DFT results

AgAu3Sb4Te4 (Cm)
functional: DFT (PBEsol)
V/N: 26 Å^3/atom

(001)-oriented monoclinic Br2I4Rb2Tc surface (C2/m), thickness t = 6.3 Å
functional: HSE06 hybrid DFT
theoretical VBM–CBM gap: 0.0 eV

Ir3Zn7 (C2/m)
functional: MACE-MPA-0 (machine-learned potential)
remark: without LO-TO splitting
highest optical phonon frequency at Γ: 214 cm⁻¹

orthorhombic Ir2Ru3Sc6 (Immm)
functional: DFT (PBEsol)
ΔHf: -0.6 eV atom⁻¹

monoclinic NbReSe4 (Pm)
functional: r2SCAN+D3(BJ)
cell length a: 5.762 angstrom
lattice parameter b: 3.329 angstrom
lattice parameter c: 6.796 angstrom
density: 7.920 g cm⁻³
average nearest-neighbor distance: 2.522 angstrom
mean interatomic distance between rhenium and its 6 nearest neighbouring atoms: 2.517 angstrom

tetragonal Mg3Pt12W (P4/mmm)
functional: optB86b-vdW
DOS within ~0.4 eV of EF: 0.706 states/eV per atom

monoclinic C4Hf5N (C2/m)
functional: HSE06 hybrid DFT
DOS within ~0.4 eV of EF: 0.122 states/eV per atom

monoclinic B2F8Mg (C2/m), two-dimensional crystal, 1 ML
functional: DFT-LDA
ionization energy: 10.6 eV

tetragonal Ga3La2PdZn4 (P-4m2), neutral antisite Ga on the La sublattice, 30-atom supercell, elemental reference states
functional: HSE06 hybrid DFT
remark: doubtful: it includes the strain energy of another functional's geometry
formation energy E_f: 3.6 eV

(010)-oriented monoclinic Ag2GeS3 surface (P21/c), thickness t = 9.7 Å
functional: DFT-LDA
E_vac − E_CBM: 4.5 eV

Cs2TaOCl5 (I4mm), neutral Ar interstitial, 36-atom cell
functional: r2SCAN meta-GGA
theoretical widest band gap in the vicinity of the Fermi level: 3.168 eV
theoretical energy separation between the highest filled and lowest empty states: 3.168 eV

Ca3Pt2Rh2Ge4 (C2/m)
functional: r2SCAN+SOC
DOS within ~0.4 eV of EF: 0.377 states/eV per atom

tetragonal AuCs2H5 (I4mm), Rb dopant on a Cs site, 1 out of 8
functional: LAK
theoretical widest band gap in the vicinity of the Fermi level: 1.766 eV
theoretical energy separation between the highest filled and lowest empty states: 1.474 eV

V4AuSiC2 (P-6m2)
functional: SevenNet-l3i5 (machine-learned potential)
ΔHf: -0.5 eV atom⁻¹

rhombohedral AuNi2Sb2Sn2 (R-3m)
functional: DFT (PBEsol)
V/N: 20 Å^3/atom

tetragonal Ge2HfNi2 (I4/mmm)
functional: HSE12s
DOS within ~0.4 eV of EF: 0.358 states/eV per atom

rhombohedral AgCsF6RbSc (R3)
functional: HSE06 hybrid DFT
theoretical VBM–CBM gap: 5.5 eV

cubic La2O3 (Ia-3), neutral La vacancy (site 1 of 2), 40-atom cell
functional: r2SCAN meta-GGA
average outward movement of the atoms coordinating the defect site: 0.475 angstrom
largest host-atom relaxation distance: 0.766 angstrom

orthorhombic HfN4NbTi2 (Cmmm), S dopant on a N site (next to 2 Hf, 2 Nb and 2 Ti), 1 out of 16
functional: HSE06 hybrid DFT
ΔE_sub: 2.4 eV

(100)-oriented tetragonal MoW3 surface (I4/mmm), thickness t = 4.5 Å
functional: HSE12s
workfunction: 4.7 eV

(110)-oriented tetragonal Cu5Rh surface (P4/mmm), thickness t = 11.0 Å
functional: HISS
DOS within ~0.2 eV of EF: 0.289 states/eV per atom

Y4As2SbBi (P2/m)
functional: HSE06 hybrid DFT
DOS within ~0.4 eV of EF: 0.104 states/eV per atom

tetragonal CuNi5 (P4/mmm)
functional: PBEsol+SOC
magnetic moment per atom: 0.5 μ_B/atom

trigonal N5NbTa2V2 (P3m1), Ti dopant on a vanadium site (site 1 of 2), 1 out of 8
functional: r2SCAN meta-GGA
cell length a: 2.882 angstrom
lattice parameter c: 13.92 angstrom
average of the 6 shortest interatomic distances from the doping site: 2.136 angstrom
change in average atomic volume: 0.560 %